DFT results

| crystal | system | method | remark | initial-state Ga 2p binding-energy shift caused by the defect (mean over 3 atoms 1.9 Å from the defect's centre, the lower in value of 2 sorts there) [eV] | initial-state Ga 2p binding-energy shift caused by the defect (one atom 1.9 Å from the defect's centre, the higher in value of 2 sorts there) [eV] | initial-state N 1s binding-energy shift caused by the defect (one atom 3.0 Å from the defect's centre) [eV] | initial-state N 1s binding-energy shift caused by the defect (mean over 3 atoms 3.1 Å from the defect's centre, the lower in value of 2 sorts there) [eV] | initial-state N 1s binding-energy shift caused by the defect (mean over 2 atoms 3.1 Å from the defect's centre, the higher in value of 2 sorts there) [eV] | initial-state N 1s binding-energy shift caused by the defect (mean over 4 atoms 3.2 Å from the defect's centre, the lower in value of 2 sorts there) [eV] |
|---|---|---|---|---|---|---|---|---|---|
| SiO2 on GaN(1-100) | N vacancy (charge 0; spin moment 1 μB; 4.4 Å into the GaN from the interface; nearest its centre are Ga at 1.9 Å, Ga at 1.9 Å and Ga at 1.9 Å) in a stack | PBEsol on HSE06 geometries | atoms' shifts narrowly missed their lab check; one small model of the interface | 0.31 | 0.39 | 0.15 | 0.08 | 0.15 | -0.02 |